{"formula": "Ti5In2Sn", "sg": "I4/mmm", "case": "(100) surface, 10.3 Å film", "xc": "hybrid DFT (HSE06)", "remark": "doubtful: it includes the strain energy of another functional's geometry", "surface energy [J/m2]": 1.60}
{"formula": "Bi2Si3O9", "sg": "P63/m", "case": "Li on the Bi site (LiBi), 1 in 4", "xc": "hybrid DFT (HSE06)", "remark": "doubtful: it includes the strain energy of another functional's geometry", "substitution energy [eV]": 2.72}
{"formula": "(110) Nb3Cr surface", "sg": "Fm-3m", "case": "9.0 Å film", "xc": "r2SCAN+SOC", "computed band gap [eV]": 0.00}
{"formula": "Ti2IrPtCu2Al2", "sg": "P-4m2", "case": "neutral vacancy on the Cu sublattice (VCu) (site 1 of 2), 32-atom cell", "xc": "r2SCAN+SOC", "density of states within about 0.4 eV of the Fermi level [states/eV per atom]": 0.546}
{"formula": "Mn6FePt", "sg": "P4/mmm", "case": "Cu on the Mn site (CuMn) (next to 2 Fe, 8 Mn and 2 Pt), 1 in 24", "xc": "DFT (PBEsol)", "remark": "doubtful: the cells may be in different spin or electronic states, so their differences needn't come from the stated change", "lattice constant a [Å]": 3.581, "lattice constant c [Å]": 7.090, "mean distance from the doped site to its 12 nearest neighbours [Å]": 2.548, "change in volume per atom [%]": 0.463}
{"formula": "GdO2", "sg": "C2/m", "xc": "DFT (r2SCAN)", "net magnetic moment [μB/atom]": 2.33}
{"formula": "La6SnBi", "sg": "P4/mmm", "case": "In on the Sn site (InSn), 1 in 4", "xc": "DFT (PBEsol)", "substitution energy [eV]": 0.86}
{"formula": "TiVMo2O10", "sg": "P4", "case": "Ta on the Mo site (Ta_Mo), 1 in 4", "xc": "N12", "net spin moment of the cell [μB]": 1.001, "largest spin moment on one atom [μB]": 0.414}
{"formula": "Pt4NiCuAl9", "sg": "Cm", "case": "neutral vacancy on the Al sublattice (VAl) (site 1 of 9), 45-atom cell", "xc": "hybrid DFT (HSE06)", "density of states within about 0.4 eV of the Fermi level [states/eV per atom]": 0.359}
{"formula": "(010) Ba2HfOS3 surface", "sg": "Immm", "case": "5.0 Å film", "xc": "MACE-MPA-0 (machine-learned potential)", "surface energy [J/m2]": 0.45}
{"formula": "Ru2Co3NiAl6", "sg": "Pmmm", "case": "neutral Ni-on-Ru antisite, 24-atom cell", "xc": "MS-PBEl", "density of states within about 0.4 eV of the Fermi level [states/eV per atom]": 0.378}
{"formula": "(0001) Mg2RuIn surface", "sg": "P63/mmc", "case": "8.3 Å film", "xc": "DFT (PBEsol)", "surface energy [J/m2]": 1.00}
{"formula": "La5Ta2O12", "sg": "C2/m", "xc": "DFT (r2SCAN)", "density of states within about 0.4 eV of the Fermi level [states/eV per atom]": 0.091}
{"formula": "YSc2Al", "sg": "P4/mmm", "xc": "DFT (PBEsol)", "density of states within about 0.4 eV of the Fermi level [states/eV per atom]": 1.183}
{"formula": "Pt2Al3", "sg": "P-3m1", "case": "Ta on the Al site (TaAl) (6-fold site), 1 in 18", "xc": "r2SCAN-L", "density of states within about 0.4 eV of the Fermi level [states/eV per atom]": 0.239}
{"formula": "Al3Ga3N5P", "sg": "P1", "xc": "DFT (PBEsol)", "onset of strong absorption (10 per μm) [eV]": 3.602, "reflectance at 589 nm [%]": 21.98, "refractive index at 589 nm": 2.761, "extinction coefficient at 589 nm": 0.110, "refractive index at 193 nm": 2.686, "extinction coefficient at 193 nm": 1.896}
{"formula": "Ta3In", "sg": "P4/mmm", "case": "(110) surface, 4.8 Å film", "xc": "r2SCAN+D3(BJ)", "surface energy [J/m2]": 2.28}
{"formula": "Na2YAgI6", "sg": "R3", "case": "neutral vacancy on the Na sublattice (VNa) (site 1 of 2), 30-atom cell", "xc": "DFT (LDA)", "remark": "doubtful: the moment doesn't fit the electron count, so bands are partly filled on this k-mesh", "net spin moment of the cell [μB]": 0.723, "largest spin moment on one atom [μB]": 0.114}
{"formula": "(110) TiMo2 surface", "sg": "I4/mmm", "case": "6.6 Å film", "xc": "DFT (LDA)", "density of states within about 0.2 eV of the Fermi level [states/eV per atom]": 1.222}
{"formula": "Sc4In2O", "sg": "I4/mmm", "case": "neutral In-on-Sc antisite (10-fold site), 35-atom cell, from the pure elements", "xc": "hybrid DFT (HSE06)", "remark": "doubtful: it includes the strain energy of another functional's geometry", "formation energy [eV]": 1.18}
{"formula": "Ru4IrNiAl4", "sg": "P4mm", "case": "(110) surface, 6.2 Å film", "xc": "hybrid DFT (HSE06)", "remark": "doubtful: it includes the strain energy of another functional's geometry", "surface energy [J/m2]": 2.44}
{"formula": "Rb2Cu2TiTe4", "sg": "C222", "case": "Sb on the Te site (SbTe), 1 in 16", "xc": "r2SCAN+rVV10", "remark": "doubtful: it includes the strain energy of another functional's geometry", "substitution energy [eV]": 1.62}
{"formula": "Ti2GaC", "sg": "R3m", "xc": "optB88-vdW", "density of states within about 0.2 eV of the Fermi level [states/eV per atom]": 0.335, "mean Fermi velocity [10⁵ m/s]": 4.317}
{"formula": "Ga4AlP2As3", "sg": "P1", "xc": "LAK", "computed widest gap near the Fermi level [eV]": 2.052, "computed gap between filled and empty levels [eV]": 2.052}
{"formula": "Mn2Pd9Ag", "sg": "P4/mmm", "case": "neutral vacancy on the Mn sublattice (VMn), 48-atom cell, from the pure elements", "xc": "SevenNet-0 (machine-learned potential)", "formation energy [eV]": 1.86}
{"formula": "Ti5Mo2C7", "sg": "R-3m", "xc": "r2SCAN+SOC", "remark": "doubtful: it includes the strain energy of another functional's geometry", "formation energy [eV/atom]": -0.75}
{"formula": "Sc3Zr2Co2", "case": "(001) film, about 15 Å thick (on the ordered crystal's own axes), with Lu for the outermost Sc", "xc": "LDA+SOC", "work function [eV]": 2.92}
{"formula": "Cs2CaCl2I2", "sg": "I4/mmm", "xc": "DFT (r2SCAN)", "hole mass (harmonic mean over directions) [m_e]": 1.301}
{"formula": "NbAu2Zn3", "sg": "P4/mmm", "case": "(101) surface, 11.1 Å film", "xc": "DFT (r2SCAN)", "surface energy [J/m2]": 1.30}
{"formula": "MnNiSTe", "sg": "R3m", "case": "neutral Mn antisite on the Te site (MnTe), 28-atom cell, from the pure elements", "xc": "PET-OMat-S (machine-learned potential)", "remark": "doubtful: it includes the strain energy of another functional's geometry", "formation energy [eV]": 1.97}
{"formula": "chromium dinitride", "sg": "P-6m2", "xc": "TM", "remark": "doubtful: it includes the strain energy of another functional's geometry", "formation energy [eV/atom]": -0.36}
{"formula": "(110) Co2CuAl3 surface", "sg": "P4/mmm", "case": "10.0 Å film", "xc": "DFT (PBEsol)", "density of states within about 0.2 eV of the Fermi level [states/eV per atom]": 0.498, "spin polarisation near the Fermi level [%]": -11.04, "largest spin moment on one atom [μB]": 0.605}